{"formula": "hydroxylated monoclinic ZrO2(-111), with 2.3 terminal OH, 2.3 bridging OH and 2.3 H2O per nm²", "case": "reaction O-H* + AlCl3 → O-AlCl2* + HCl (first ligand exchange), 1.33 nm² cell", "xc": "HSE06-D3(BJ)//r²SCAN+rVV10", "remark": "r2SCAN+rVV10 missed its lab check on barriers; a higher saddle may lie on the way; other bonds change too", "transition-state energy above the adsorbed reactants [eV]": 1.25, "relative energy of the TS (separated reactants = 0) [eV]": -2.45, "E(TS) − E(adsorbed products) [eV]": 0.44, "effective activation barrier E_eff (maximum height of any state above any preceding state, desorption included) [eV]": 1.48}
{"formula": "amorphous HfO2 with a surface OH density of 6.7 nm⁻²", "case": "C atom (in C4H10O3P; bonded to 2 H, C and P) of reacted BuPO3H2 (split into C4H10O3P (on Hf) and H (on O)), at a coverage of 0.42/nm²", "xc": "r²SCAN+rVV10", "remark": "one small patch, and a learned potential made the glass; other products may be lower", "shortest C–H bond [angstrom]": 1.09, "longest C–H bond [angstrom]": 1.10, "internuclear distance of the carbon-carbon bond [angstrom]": 1.53, "bond length d(C-P) [angstrom]": 1.79, "z − z(top heavy atom of the adsorbate-free surface) [angstrom]": 0.7}